With rigid-ion Morse (force field), we obtain for Mg2O7Zn5 (Imm2, orthorhombic) (ordering with Imm2 symmetry, 29% of pairs unlike) a bulk elastic modulus of 142 GPa. Calculations on LaPd (Pnma, orthorhombic) (in the PuPd lattice) with PET-OMat-S (machine-learned potential) yield a bulk elastic modulus of 102 GPa.